First-principles data

wurtzite GaN (space group P6₃mc, hexagonal), O-vacancy pair (O_N–Vac_Ga), charge -1, spin 1/2, about C1 symmetry, nucleus: Ga with 4 N at 1.95 to 1.96 Å, 3.49 Å from the atom with the most spin; HSE06; ⁶⁹Ga nuclear quadrupole coupling eQV_zz/h: 2.23 MHz; nuclear quadrupole coupling asymmetry η: 0.54; site spin magnetisation (Voronoi-cell integration): -0.002 electrons; l = 1 component of the spin population in the atom's PAW sphere: -0.001 electrons